crystal; case; functional; cell volume per atom [Å^3/atom]
monoclinic AlNbO4; +3% uniaxial strain along [010]; SevenNet-l3i5 (machine-learned potential); 12.4